Relaxed structures from a DFT study of these cases:
- bulk polar (Pca21) ZrO2; stress-free
- bulk bcc W; stress-free
- a shorted capacitor of polar (Pca21) ZrO2 (001) between W(110) electrodes; 8 cation planes thick, bcc W strained to fit the film, abrupt single-domain model

They can include metastable forms, forms that only their symmetry keeps from distorting, and reference structures, such as a clean host or a free molecule. Many lattices were held, and may come from another functional. Learned potentials proposed many of the starting structures, and made any amorphous part.

A periodic stack of film and electrode (3 N, 96 O, 55 W and 48 Zr atoms), relaxed in r2SCAN+rVV10 with its third lattice vector free:
202
Lattice="5.2694 0 0 0 15.1772 0 1.7085 -5.1467 31.9506" pbc="T T T"
Zr 5.134 15.063 -0.002
O 3.353 6.055 0.638
O 3.44 0.984 0.74
O 0.799 1.533 0.749
O 0.715 6.624 0.703
O 3.394 11.119 0.828
O 0.786 11.647 0.759
O 3.994 3.589 1.095
O 1.345 4.036 1.065
O 3.95 8.628 1.165
O 1.322 9.081 1.197
O 4.039 13.694 1.189
O 1.421 14.122 1.176
Zr 5.357 2.608 2.442
Zr 2.709 5.011 2.415
Zr 2.756 -0.062 2.485
Zr 5.354 7.682 2.475
Zr 2.715 10.036 2.511
Zr 5.391 12.688 2.487
O 4.515 0.947 3.231
O 1.869 1.616 3.207
O 4.482 5.989 3.169
O 1.855 6.669 3.204
O 4.502 11.041 3.265
O 1.87 11.707 3.273
O 3.762 3.633 3.677
O 1.133 3.988 3.67
O 3.781 8.667 3.744
O 3.788 13.739 3.738
O 1.153 14.092 3.73
O 1.141 9.032 3.753
Zr 5.06 -0.081 5.024
Zr 2.418 2.622 4.994
Zr 5.042 4.986 4.984
Zr 2.403 7.676 5.032
Zr 2.425 12.744 5.04
Zr 5.048 10.041 5.052
O 3.281 0.926 5.725
O 0.653 1.628 5.723
O 3.279 5.98 5.719
O 0.633 6.68 5.728
O 3.287 11.042 5.777
O 0.652 11.733 5.768
O 3.998 3.614 6.249
O 1.36 4.003 6.245
O 3.986 8.662 6.304
O 1.357 9.047 6.302
O 4.001 13.73 6.285
O 1.364 14.113 6.284
Zr 5.38 2.628 7.537
Zr 2.738 4.983 7.544
Zr 2.747 -0.067 7.556
Zr 5.375 7.676 7.574
Zr 2.741 10.032 7.584
Zr 5.374 12.733 7.572
O 4.53 0.916 8.24
O 1.885 1.641 8.246
O 4.512 5.972 8.257
O 1.883 6.69 8.264
O 4.505 11.037 8.314
O 1.88 11.737 8.284
O 1.171 -1.067 8.819
O 3.801 3.609 8.808
O 1.165 4.004 8.804
O 3.803 13.73 8.817
O 3.8 8.663 8.862
O 1.162 9.051 8.85
Zr 5.06 -0.068 10.082
Zr 2.409 2.632 10.085
Zr 5.041 4.976 10.094
Zr 2.401 7.676 10.124
Zr 5.041 10.019 10.134
Zr 2.431 12.736 10.091
O 3.257 0.898 10.738
O 0.631 1.65 10.763
O 3.257 5.954 10.776
O 0.617 6.698 10.8
O 0.65 11.737 10.802
O 3.284 11.042 10.87
O 3.996 -1.447 11.346
O 1.368 -1.074 11.351
O 3.98 3.596 11.369
O 1.34 4.008 11.35
O 3.977 8.655 11.425
O 1.349 9.056 11.399
Zr 2.753 -0.04 12.597
Zr 5.401 2.627 12.633
Zr 2.742 4.972 12.63
Zr 5.368 12.729 12.591
Zr 5.385 7.651 12.678
Zr 2.748 10.014 12.686
O 4.579 0.862 13.213
O 1.947 1.696 13.224
O 4.526 5.92 13.292
O 1.927 6.722 13.296
O 4.537 11.026 13.378
O 1.846 11.733 13.381
O 3.817 -1.459 13.89
O 1.16 -1.066 13.874
O 3.823 3.584 13.936
O 1.198 4.025 13.906
O 1.182 9.075 13.94
O 3.826 8.635 14.001
Zr 2.402 -2.36 15.097
Zr 5.028 -0.051 15.14
Zr 2.407 2.64 15.178
Zr 5 4.919 15.192
Zr 2.352 7.633 15.225
Zr 5.009 9.983 15.212
O 3.215 0.827 15.616
O 5.852 1.719 15.604
O 5.799 6.707 15.669
O 3.314 11.083 15.731
O 3.259 5.971 15.892
O 0.883 11.534 16.277
O 1.295 -1.077 16.392
O 1.267 4.033 16.448
O 3.906 -1.514 16.472
O 1.183 8.967 16.466
O 3.907 3.561 16.571
O 3.773 8.779 16.601
Zr 2.412 10.318 17.443
Zr 2.771 -0.05 17.623
Zr 5.449 2.54 17.631
Zr 5.162 7.541 17.619
Zr 5.364 -2.271 17.747
Zr 2.646 4.927 17.797
O 4.837 0.593 17.903
O 2.185 1.803 17.956
O 1.775 6.789 18.135
O 4.496 5.735 18.306
O 4.029 11.369 18.262
O 1.503 11.593 18.936
N 1.342 -0.954 19.103
N 5.639 8.882 19.134
N 1.181 3.707 19.159
W 5.181 0.392 20.022
W 2.462 2.085 20.082
W 1.643 7.397 20.151
W 3.532 11.559 20.236
W 4.351 5.998 20.338
W 2.977 -0.844 20.412
W 4.829 3.251 20.423
W 3.997 8.721 20.418
W 5.917 -2.339 20.487
W 1.118 10.159 20.481
W 2.045 4.766 20.616
W 1.517 -0.147 22.495
W 3.904 1.188 22.453
W 6.304 2.532 22.492
W 2.047 -2.944 22.593
W 4.424 -1.568 22.551
W 3.454 3.95 22.591
W 5.815 5.394 22.592
W 2.965 6.777 22.615
W 5.362 8.091 22.556
W 2.502 9.47 22.56
W 4.886 10.847 22.561
W 5.838 -2.248 24.745
W 2.973 -0.858 24.727
W 5.37 0.503 24.708
W 2.521 1.873 24.701
W 4.911 3.256 24.718
W 2.016 4.648 24.746
W 3.434 -3.632 24.773
W 4.401 6.039 24.786
W 1.53 7.415 24.79
W 3.933 8.795 24.814
W 6.306 10.158 24.777
W 1.999 -2.926 26.938
W 3.96 1.185 26.893
W 6.373 2.557 26.897
W 3.475 3.941 26.918
W 4.84 -4.304 26.974
W 4.403 -1.558 26.962
W 1.548 -0.193 26.953
W 5.847 5.328 26.95
W 2.969 6.734 27.019
W 5.326 8.072 27.045
W 2.428 9.468 26.993
W 4.94 3.142 28.978
W 2.148 4.65 29.025
W 3.22 -3.601 29.148
W 3.054 -0.738 29.113
W 5.401 0.573 29.074
W 3.797 8.878 29.15
W 6.137 10.24 29.075
W 5.796 -2.36 29.182
W 2.474 1.862 29.152
W 4.579 5.857 29.225
W 1.565 7.192 29.237
O 2.345 -2.033 30.52
O 4.95 -0.942 30.538
O 5.273 9.159 30.649
O 2.3 3.382 30.691
O 4.871 4.272 30.721
O 2.532 8.274 30.745
Zr 4.133 -2.588 31.9
Zr 6.723 -0.112 31.87
Zr 4.063 2.589 31.873
Zr 6.7 4.927 31.933
Zr 4.209 7.563 31.911

A periodic stack of film and electrode (3 N, 96 O, 55 W and 48 Zr atoms), relaxed in r2SCAN+rVV10 with its third lattice vector free:
202
Lattice="5.2694 0 0 0 15.1772 0 -0.6356 3.3887 31.974" pbc="T T T"
Zr 2.444 2.494 0.224
O 3.414 11.062 0.592
O 0.847 6.659 0.693
O 0.794 11.687 0.712
O 3.453 0.91 0.85
O 0.75 1.517 0.77
O 3.373 6.039 0.821
O 4.075 8.623 1.036
O 4.027 3.624 1.144
O 1.351 4.017 1.139
O 1.455 9.072 1.102
O 4.007 13.622 1.201
O 1.403 14.118 1.195
Zr 0.159 7.675 2.44
Zr 2.786 10.05 2.404
Zr 0.103 2.582 2.508
Zr 2.749 4.986 2.525
Zr 0.171 12.706 2.504
Zr 2.787 15.043 2.559
O 4.575 11.002 3.144
O 1.925 1.62 3.18
O 4.552 5.977 3.196
O 1.882 6.652 3.231
O 1.949 11.721 3.194
O 4.552 0.899 3.275
O 3.815 3.597 3.729
O 1.174 3.955 3.733
O 3.826 8.654 3.66
O 1.202 9.037 3.687
O 3.867 13.683 3.768
O 1.219 14.089 3.763
Zr 2.453 2.595 5.041
Zr 5.089 4.978 5.032
Zr 2.46 7.674 5.008
Zr 5.095 10.013 4.995
Zr 2.461 12.705 5.056
Zr 5.094 15.068 5.075
O 3.305 0.879 5.73
O 0.687 1.61 5.733
O 3.312 5.953 5.707
O 0.689 6.674 5.721
O 3.323 10.994 5.698
O 0.672 11.728 5.696
O 4.037 8.635 6.25
O 4.033 3.581 6.281
O 1.398 3.981 6.287
O 1.397 9.044 6.255
O 4.022 13.689 6.306
O 1.393 14.087 6.303
Zr 0.158 2.61 7.581
Zr 2.794 4.958 7.572
Zr 0.157 7.655 7.558
Zr 2.792 10.008 7.554
Zr 0.153 12.713 7.579
Zr 2.783 15.079 7.589
O 4.576 0.88 8.238
O 4.574 5.936 8.238
O 1.939 6.679 8.233
O 4.571 10.99 8.23
O 1.945 11.736 8.219
O 1.935 1.624 8.257
O 3.86 3.577 8.836
O 1.227 3.987 8.843
O 3.856 8.631 8.809
O 1.224 9.039 8.808
O 3.859 13.697 8.833
O 1.22 14.095 8.832
Zr 2.457 2.612 10.127
Zr -0.181 4.951 10.122
Zr 2.458 7.652 10.098
Zr -0.177 10.005 10.093
Zr 2.461 12.719 10.1
Zr -0.173 15.085 10.111
O 0.663 6.69 10.745
O 0.665 11.744 10.739
O 0.668 1.637 10.776
O 3.298 5.921 10.763
O 3.304 10.985 10.752
O 3.299 16.047 10.754
O 4.02 3.567 11.389
O 1.382 3.991 11.404
O 4.022 8.627 11.354
O 1.384 9.039 11.353
O 4.02 13.696 11.363
O 1.391 14.1 11.358
Zr 0.158 7.646 12.633
Zr 2.794 10 12.621
Zr 0.154 12.715 12.613
Zr 2.792 15.083 12.635
Zr 0.172 2.607 12.669
Zr 2.807 4.961 12.666
O 4.619 5.886 13.25
O 1.975 6.723 13.235
O 1.942 11.744 13.25
O 4.615 16.013 13.242
O 1.98 1.661 13.271
O 4.581 10.978 13.258
O 3.898 3.553 13.943
O 3.863 8.617 13.897
O 1.226 9.055 13.901
O 3.872 13.674 13.909
O 1.238 14.097 13.884
O 1.265 4.007 13.981
Zr 2.436 12.664 15.135
Zr -0.184 15.038 15.13
Zr 2.457 2.627 15.203
Zr -0.187 4.962 15.2
Zr 2.414 7.704 15.156
Zr -0.209 10.025 15.155
O 3.262 5.928 15.671
O 0.64 6.726 15.673
O 3.24 10.928 15.736
O 3.331 16.04 15.711
O 0.671 16.818 15.709
O 0.618 11.743 15.782
O 1.36 14 16.427
O 3.949 3.646 16.503
O 3.97 8.605 16.473
O 1.281 9.106 16.487
O 3.945 13.724 16.492
O 1.321 3.934 16.64
Zr 0.021 2.475 17.632
Zr 2.771 5.119 17.633
Zr 2.711 15.069 17.64
Zr 0.158 7.684 17.669
Zr 2.824 9.858 17.728
Zr 0.098 12.785 17.69
O 4.766 5.779 18.029
O 2.123 7.035 17.986
O 0.756 15.785 18.092
O 3.337 16.953 18.137
O 4.159 11.273 18.191
O 1.504 11.378 18.588
W -0.363 5.772 20.081
W 2.131 7.268 20.069
W 0.721 15.481 20.09
W 3.206 16.943 20.132
W 4.08 11.385 20.229
W 1.329 12.766 20.243
W 4.461 8.616 20.265
W 1.538 9.973 20.255
W 3.667 14.13 20.261
W 0.259 3.111 20.406
W 2.59 4.461 20.395
W 4.049 3.785 22.448
W 1.178 5.212 22.439
W 3.571 6.555 22.403
W 0.689 7.897 22.38
W 3.071 9.293 22.397
W 0.225 10.7 22.41
W 2.625 12.058 22.418
W -0.222 13.454 22.405
W 2.163 14.841 22.388
W 4.55 16.188 22.424
W 1.667 17.532 22.444
W 0.216 3.097 24.616
W 2.595 4.472 24.616
W -0.276 5.853 24.608
W 2.147 7.245 24.608
W 4.553 8.618 24.594
W 1.666 9.991 24.599
W 4.064 11.376 24.626
W 1.193 12.753 24.601
W 3.574 14.118 24.609
W 0.694 15.497 24.611
W 3.09 16.883 24.617
W 4.022 3.763 26.822
W 1.169 5.151 26.829
W 3.561 6.516 26.828
W 0.702 7.917 26.789
W 3.114 9.31 26.796
W 0.241 10.703 26.825
W 2.601 12.048 26.831
W -0.273 13.439 26.837
W 2.113 14.78 26.798
W 4.524 16.177 26.796
W 1.637 17.546 26.826
W 1.808 9.884 28.925
W 3.523 14.161 28.937
W 2.948 16.702 28.942
W 0.112 18.225 28.94
W -0.259 5.797 28.998
W 2.133 7.175 28.995
W 4.571 8.64 28.973
W 2.566 4.297 29.095
W 4.143 11.377 29.059
W 1.177 12.809 29.053
W 0.543 15.474 29.082
N 4.318 4.347 30.175
N 1.455 5.711 30.205
O 3.885 7.181 30.321
O 0.914 8.576 30.332
N 3.436 9.92 30.314
O 2.929 12.729 30.386
O 0.134 16.933 30.636
O 0.196 11.943 30.673
O 2.686 17.7 30.706
Zr 1.911 11.024 31.787
Zr 4.521 13.467 31.892
Zr 1.808 16.138 31.893
Zr 4.388 8.531 31.967
Zr 4.433 18.387 31.961
